Computed values

formula  space group  functional  result
triclinic InTiF6  P-1  r2SCAN+U shifted to the HSE06 gap  n(589 nm) at 49° from the a axis 1.50; real part of the refractive index at 589 nm with the electric field 30° off the b axis 1.51; principal refractive index at 589 nm (axis inclined 11° to c) 1.52
tetragonal Cr3Ni12Al  P4/mmm  r2SCAN  atomic volume 11.0 A^3/atom
tetragonal Sc2Ti2O5S2  I4/mmm  r2SCAN  Sc 3d orbital occupancy per atom 1.4; normalized first moment of the occupied Sc 3d projected density of states about the VBM -3.10 eV; Ti 3d orbital occupancy per atom 2.0; normalized first moment of the occupied Ti 3d projected density of states about the VBM -5.46 eV; O 2p orbital occupancy per atom 4.9; normalized first moment of the occupied O 2p projected density of states about the VBM -4.62 eV
tetragonal LaSc3Ag4  P4/mmm  r2SCAN  hyperbolic spectral bandwidth Δ(ħω) 0.00 eV; interband ε2 averaged over 800–2500 nm 30
Y2RuAu  P4/mmm  r2SCAN  Y 4d orbital occupancy per atom 2.1; centroid of the occupied Y 4d PDOS (EF = 0) -2.35 eV; Ru 4d orbital occupancy per atom 7.5; centroid of the occupied Ru 4d PDOS (EF = 0) -1.89 eV; Au 5d orbital occupancy per atom 9.6; centroid of the occupied Au 5d PDOS (EF = 0) -5.11 eV
hexagonal SrPdP  P6_3/mmc  r2SCAN  absorption cross section per unit volume of a small sphere in water from 400 to 700 nm 31 μm²/μm³; absorption cross section per unit volume of a small sphere in water from 700 to 1350 nm 6.3 μm²/μm³
monoclinic RbCuMgCl6  C2  r2SCAN+rVV10 shifted to the HSE06 gap  real part of the refractive index for E ∥ b at 589 nm 1.21; principal refractive index at 589 nm (axis inclined 45° to c) 1.31; n(589 nm) at 38° from the a axis 1.50
monoclinic Mg2VNi3Bi3  Cc  r2SCAN  energy above the ground-state hull 66 meV per atom; E_coh per atom 3.36 eV atom⁻¹; crystallographic density Dx 8.72 g/cm^3; SOC-corrected formation energy -0.110 eV atom⁻¹
monoclinic LaPd2Al8  C2/m  r2SCAN  shear elastic modulus 61.0 GPa; elastic modulus 152 GPa; Poisson's ratio 0.25; crystallographic density Dx 4.79 g/cm^3; inverse volume compressibility 102 GPa; universal anisotropy 0.45
tetragonal Pt6InGa  P4/mmm  r2SCAN  shortest Pt–Ga bond length 2.75 Å; NN Pt–Pt separation 2.75 Å; shortest Pt–In bond length 2.80 Å
hexagonal Y9Mg4Co  P6_3/mmc  r2SCAN  logarithmic volume derivative of the magnetic moment 3.72; inverse volume compressibility 44.8 GPa
hexagonal Cs3B6H12S4Br  P6_3mc  r2SCAN  bulk modulus K 13 GPa
monoclinic Sr2FeIrO6  P2_1/c  r2SCAN+U  magnetic moment per atom 0.70 μB/atom
rhombohedral CsSmSe2  R-3m  r2SCAN+rVV10  Bader volume averaged over Cs sites 37.4 Å³; Bader volume averaged over Sm sites 18.9 Å³; Bader volume averaged over Se sites 38.2 Å³
orthorhombic Sr3LaCu2O8  Amm2  r2SCAN  plasma energy 3.45 eV; root-mean-square Fermi velocity 5.96 ×10⁵ m/s; ρλ 25.2 ×10⁻¹⁶ Ω m²; minimum plasma frequency 0.86 eV; maximum plasma energy ħω_p 4.25 eV; product of resistivity and electron mean free path along the most favourable axis 16.7 ×10⁻¹⁶ Ω m²
monoclinic Pd7Cu2  C2/m  r2SCAN  plasma energy 4.74 eV; root-mean-square Fermi velocity 3.32 ×10⁵ m/s; ρλ 9.35 ×10⁻¹⁶ Ω m²; minimum plasma frequency 3.95 eV; maximum plasma energy ħω_p 5.15 eV; product of resistivity and electron mean free path along the most favourable axis 7.84 ×10⁻¹⁶ Ω m²